With transition-state theory on HSE06-D3(BJ)//r2SCAN+rVV10, we obtain for the reaction O-H* + Hf(NMe2)4 → O-Hf(NMe2)3* + HNMe2 (Hf(NMe2)4 = tetrakis(dimethylamido)hafnium) at a full inhibitor layer of butanethiol (bound by BuSH → C4H9S* + H*; 0.7 per nm²) on dehydrated surface of amorphous SiO2 bearing strained, exposed Si centers and 1.4 free OH groups per square nanometer (1.45 nm² cell, gas at 10 Pa) (remark: not checked against measurements; from a constrained structure, not a true saddle; one patch of a glass that a learned potential made; the slab has a lower form; with estimated vibrations) a Arrhenius activation energy of the reaction from the adsorbed state (250 °C) of 1.10 eV, a log10 of the rate constant of the reaction from the adsorbed state in s⁻¹ (250 °C) of 2.5, a log10 of the reverse rate constant in s⁻¹ (250 °C) of 1.4 and a log10 of the reaction probability per collision (250 °C) of -2.5.